First-principles data

full-Heusler SnHfNi2 (Fm-3m, No. 225)
functional: DFT (r2SCAN)
ΔE for the lowest-energy site swap of two unlike atoms: 2.79 eV

Ca3PtN (Pnma)
functional: DFT (r2SCAN)
ΔE for the lowest-energy site swap of two unlike atoms: 3.11 eV

Fe4CaB4 (P42/n, No. 86)
functional: DFT (r2SCAN)
ΔE for the lowest-energy site swap of two unlike atoms: 3.12 eV

InCd2CuS4 (I-4, No. 82), elements: metals
functional: DFT (r2SCAN)
ΔE for the lowest-energy site swap of two unlike atoms: 0.28 eV

SnGe4Te4Se (R3m)
functional: r2SCAN+rVV10
ΔE for the lowest-energy site swap of two unlike atoms: 0.12 eV

FeCoSn2 (P2/m)
functional: DFT (r2SCAN)
ΔE for the lowest-energy site swap of two unlike atoms: 0.12 eV

ZnKAs (P4/nmm, No. 129), elements: metals
functional: r2SCAN+rVV10
ΔE for the lowest-energy site swap of two unlike atoms: 3.41 eV

YAgTe2 (P-421m)
functional: r2SCAN+rVV10
ΔE for the lowest-energy site swap of two unlike atoms: 1.00 eV

MgAgAs-type PbAuY
functional: DFT (r2SCAN)
ΔE for the lowest-energy site swap of two unlike atoms: 2.51 eV

Ni6AlGe (P4/mmm)
functional: DFT (r2SCAN)
ΔE for the lowest-energy site swap of two unlike atoms: 0.11 eV

Co2MoB4 (Immm, No. 71), elements: metals
functional: DFT (r2SCAN)
ΔE for the lowest-energy site swap of two unlike atoms: 2.55 eV

Sn2Ag6Sr (P4/mmm, No. 123)
functional: DFT (r2SCAN)
ΔE for the lowest-energy site swap of two unlike atoms: 0.40 eV

AgPt4Fe3 (P4/mmm, No. 123)
functional: DFT (r2SCAN)
ΔE for the lowest-energy site swap of two unlike atoms: 0.73 eV

columbite-type Nb2MgO6
functional: hybrid DFT (HSE06)
ΔE for the lowest-energy site swap of two unlike atoms: 1.39 eV

ScAgBaTe3 (Cmcm, No. 63)
functional: DFT (r2SCAN)
ΔE for the lowest-energy site swap of two unlike atoms: 0.96 eV

BeAg2GeS4 (I-42m, No. 121), elements: metals
functional: hybrid DFT (HSE06)
ΔE for the lowest-energy site swap of two unlike atoms: 1.11 eV

InAsTe3 (P21/c, No. 14), elements: metals
functional: r2SCAN+rVV10
ΔE for the lowest-energy site swap of two unlike atoms: 0.10 eV

normal spinel SnMg2O4
functional: r2SCAN+U
ΔE for the lowest-energy site swap of two unlike atoms: 1.59 eV

MnTiGe (P-62m, No. 189)
functional: DFT (r2SCAN)
ΔE for the lowest-energy site swap of two unlike atoms: 1.31 eV

Pr2Ni2In (P4/mbm)
functional: DFT (r2SCAN)
ΔE for the lowest-energy site swap of two unlike atoms: 1.71 eV

DyMnOs (Imma)
functional: DFT (r2SCAN)
ΔE for the lowest-energy site swap of two unlike atoms: 0.44 eV

PtAs2 (Pa-3, No. 205)
functional: DFT (r2SCAN)
ΔE for the lowest-energy site swap of two unlike atoms: 4.40 eV

Fe5CaAs3 (P21/m, No. 11)
functional: DFT (r2SCAN)
ΔE for the lowest-energy site swap of two unlike atoms: 2.10 eV

Co2Fe15Nd2 (R-3m, No. 166)
functional: DFT (r2SCAN)
ΔE for the lowest-energy site swap of two unlike atoms: -0.42 eV

Cu4Er3Si4 (Immm, No. 71)
functional: DFT (r2SCAN)
ΔE for the lowest-energy site swap of two unlike atoms: 1.48 eV

MoHfN2 (Pnma, No. 62)
functional: DFT (r2SCAN)
ΔE for the lowest-energy site swap of two unlike atoms: 2.10 eV

Al2FeMn (Pmmm, No. 47)
functional: DFT (r2SCAN)
ΔE for the lowest-energy site swap of two unlike atoms: 0.41 eV

CuPt4Fe3 (P4/mmm, No. 123)
functional: DFT (r2SCAN)
ΔE for the lowest-energy site swap of two unlike atoms: -0.06 eV

HfMn2Al5 (I4/mmm), elements: metals
functional: DFT (r2SCAN)
ΔE for the lowest-energy site swap of two unlike atoms: 1.14 eV

TaNiTe2 (Pmna)
functional: r2SCAN+rVV10
remark: another defect is cheaper
ΔE for the lowest-energy site swap of two unlike atoms: 2.23 eV

Ir2Pt (P-3m1)
functional: DFT (r2SCAN)
ΔE for the lowest-energy site swap of two unlike atoms: 0.17 eV

HgMgSe2 (Pmn21, No. 31)
functional: r2SCAN+rVV10
ΔE for the lowest-energy site swap of two unlike atoms: 0.00 eV